Computed values

[r2SCAN] AsLa4Se3 in R-3m, constrained to the La4AsTe3 lattice: mean NN distance = 3.172 Å, average nearest-neighbor distance at the 6-coordinate Se site = 3.232 Å
[r2SCAN] Al2Pt3Rh3 in Pmmm, constrained to the Pt3Cu3Al2 lattice: mean NN distance = 2.612 Å, average nearest-neighbor distance at the 12-coordinate Rh site = 2.668 Å
[r2SCAN] Nb3W3Zr2 in Immm, shear strain of +1.2% between the [100] and [001] directions: mean NN distance = 2.739 Å, minimum first-shell distance around W = 2.713 Å, longest W–X distance (X = first-shell neighbor) = 3.537 Å
[r2SCAN] Au2In2Sc3Zn2 in Cm, constrained to the Sc3Au2Al2Zn2 lattice: mean NN distance = 2.628 Å, average distance from the In site to the atoms in its nearest-neighbour shell = 2.930 Å
[r²SCAN+D3(BJ)] C6H3I2NSe3 in P-1, uniaxial strain ∥ [010]: +3%, transverse dimensions constant: mean NN distance = 1.485 Å, minimum first-shell distance around I = 2.108 Å, longest I–X distance (X = first-shell neighbor) = 2.108 Å
[PBEsol] Co2FeTi2 in Immm, uniaxial strain ∥ [001]: +2%, transverse dimensions constant: mean NN distance = 2.331 Å, minimum first-shell distance around Fe = 2.296 Å, longest Fe–X distance (X = first-shell neighbor) = 2.296 Å
[r²SCAN+rVV10] GeIrTe4 in P2/m, constrained to the IrSnTe4 lattice: mean NN distance = 2.711 Å, average nearest-neighbor distance at the 6-coordinate Ge site = 2.889 Å
[r2SCAN] Cl4FNa5 in I4/mmm, constrained to the Ag5FCl4 lattice: mean NN distance = 2.549 Å, average distance from the Na site to the atoms in its nearest-neighbour shell = 2.648 Å
[r2SCAN] O4Sr in C2/c, shear strain of +2.4% between the [100] and [010] directions: mean NN distance = 1.582 Å, minimum first-shell distance around Sr = 2.562 Å, longest Sr–X distance (X = first-shell neighbor) = 2.976 Å
[r2SCAN] theta-NTa in P-6m2, shear strain of +2.25% between the [1-100] and [11-20] directions: mean NN distance = 2.215 Å, minimum first-shell distance around Ta = 2.215 Å, longest Ta–X distance (X = first-shell neighbor) = 2.237 Å
[PBEsol] FeTe in Cmcm, constrained to the VTe lattice: mean NN distance = 2.752 Å, average nearest-neighbor distance at the 8-coordinate Fe site = 2.762 Å
[r2SCAN] Ag2IrNi in I4/mmm, constrained to the IrCo2Ni lattice: mean NN distance = 2.505 Å, average nearest-neighbor distance at the 12-coordinate Ag site = 2.511 Å
[r2SCAN] ZnCdHg4S2Se4 in Cm, +4.5% biaxial strain in the (100) plane, other dimensions held: mean NN distance = 2.587 Å, minimum first-shell distance around S = 2.393 Å, longest S–X distance (X = first-shell neighbor) = 2.684 Å
[HSE06] chalcopyrite P2SiZn, (001)-plane biaxial strain: +1.6%, cell clamped out of plane: mean NN distance = 2.308 Å, minimum first-shell distance around P = 2.273 Å, longest P–X distance (X = first-shell neighbor) = 2.412 Å
[PBEsol] AlMo3 in Fm-3m, constrained to the Fe3Al lattice: mean NN distance = 2.462 Å, average nearest-neighbor distance at the 8-coordinate Mo site = 2.462 Å
[r2SCAN] GeNi2Si3W2 in P4mm, shear strain of +1.5% between the [100] and [001] directions: mean NN distance = 2.519 Å, minimum first-shell distance around Si = 2.450 Å, longest Si–X distance (X = first-shell neighbor) = 3.041 Å
[HSE06] Cl6Mg2Pb in P-31m, shear strain of +3.38% between the [1-100] and [11-20] directions: mean NN distance = 2.539 Å, minimum first-shell distance around Mg = 2.490 Å, longest Mg–X distance (X = first-shell neighbor) = 2.518 Å
[PBEsol] CTi in P-6m2, constrained to the WC lattice: mean NN distance = 2.191 Å, average nearest-neighbor distance at the 6-coordinate Ti site = 2.191 Å
[PBEsol] AlIr3Pd3Pt in C2/c, constrained to the Ni3PtPd3Al lattice: mean NN distance = 2.595 Å, average nearest-neighbor distance at the 12-coordinate Ir site = 2.638 Å
[r2SCAN] AuCuY2 in Pmc21, constrained to the La2AuCu lattice: mean NN distance = 2.948 Å, average nearest-neighbor distance at the 7-coordinate Y site = 3.164 Å
[r2SCAN] SnGeO4 in Cmmm, +2.4% biaxial strain in the (100) plane, other dimensions held: mean NN distance = 1.947 Å, minimum first-shell distance around Ge = 1.887 Å, longest Ge–X distance (X = first-shell neighbor) = 1.984 Å
[PBEsol] Fe6In2N in P4/mmm: mean NN distance = 2.232 Å, length of lattice vector a = 3.794 Å, c-axis length = 7.443 Å, average nearest-neighbor distance at the 12-coordinate In site = 2.666 Å
[r2SCAN] Cd2Pb3S3Se2 in R-3m, constrained to the Mg2Pb3S3Se2 lattice: mean NN distance = 2.835 Å, average nearest-neighbor distance at the 6-coordinate Cd site = 2.783 Å
[HSE06] Ag3SSe3Ta in R3m, (11-20)-plane biaxial strain: +2%, cell clamped out of plane: mean NN distance = 2.461 Å, minimum first-shell distance around Se = 2.450 Å, longest Se–X distance (X = first-shell neighbor) = 2.699 Å